DFT results

* reaction MoCp2Cl2* → MoCpCl2* + (Cp)* on Mo(110) precovered with 11.4 H per nm², 1.75 nm² of surface per periodic cell: rev-vdW-DF2 (remark: this method missed its lab check on clean surfaces' barriers; any barrier to entering the layer is left out; DFT didn't follow the whole path) TS energy vs. gas-phase reactant -1.01 eV
* reaction Ru(cymene)(chd)* → Ru(cyclo[C(C(CH3)2)CHCHC(CH3)CHCH])(chd)* + H* on Ru(0001) precovered with 5.0 O per nm², 1.59 nm² cell, chd: 1,3-cyclohexadiene, cymene: p-cymene: optB88-vdW//rev-vdW-DF2 (remark: the same calculation in rev-vdW-DF2 missed its lab check on clean surfaces' barriers; any barrier to entering the layer is left out) TS energy vs. gas-phase reactant -0.88 eV